DFT results

[rev-vdW-DF2] SnCdSeTe [Pmn21]: density = 6.078 g/cm³, mean distance to the nearest neighbour = 2.795 Å, lattice constant a = 4.455 Å, lattice constant b = 11.52 Å, lattice constant c = 4.660 Å, mean distance from the Cd site to its 3 nearest neighbours = 2.699 Å
[GGA-PBE] NaYMn2O6 [P-6m2]: density = 4.647 g/cm³, mean distance to the nearest neighbour = 2.039 Å, lattice constant a = 5.206 Å, lattice constant c = 4.837 Å, mean distance from the Na site to its 12 nearest neighbours = 2.740 Å
[r²SCAN] MoNb2CN2 [P3m1]: density = 8.281 g/cm³, mean distance to the nearest neighbour = 2.158 Å, lattice constant a = 3.111 Å, lattice constant c = 7.698 Å, mean distance from the Mo site to its 6 nearest neighbours = 2.216 Å
[GGA-PBEsol] Sn3SiC4 [P-43m], +1% biaxial strain in the (001) plane: density = 6.194 g/cm³, mean distance to the nearest neighbour = 2.026 Å, shortest distance from C to its first shell of neighbours = 1.935 Å, longest distance from C to its first shell of neighbours = 2.178 Å, strain normal to the (001) plane = -0.907 %
[GGA-PBE] AgTe [F-43m]: density = 6.167 g/cm³, mean distance to the nearest neighbour = 2.741 Å, lattice constant a = 6.330 Å, shortest distance from Ag to another atom = 2.741 Å; vs experiment: AgTe (empressite, Pnma): density = 7.51 g/cm³ (natural massive mineral)
[rev-vdW-DF2] Sn3SO6 [Cmcm]: density = 4.725 g/cm³, mean distance to the nearest neighbour = 1.856 Å, lattice constant a = 10.09 Å, lattice constant b = 11.80 Å, lattice constant c = 5.716 Å, mean distance from the Sn site to its first shell of neighbours = 2.256 Å; vs experiment: Sn3SO6 (orthorhombic): density = 4.48 g/cm³
[GGA-PBE] PdPt [P-3m1]: density = 16.12 g/cm³, mean distance to the nearest neighbour = 2.760 Å, lattice constant a = 2.760 Å, lattice constant c = 9.414 Å, mean distance from the Pt site to its 12 nearest neighbours = 2.807 Å
[GGA-PBE] MnPt [Pm-3m] (remark: not the ground state): density = 13.60 g/cm³, mean distance to the nearest neighbour = 2.707 Å, lattice constant a = 3.125 Å, mean distance from the Pt site to its 8 nearest neighbours = 2.707 Å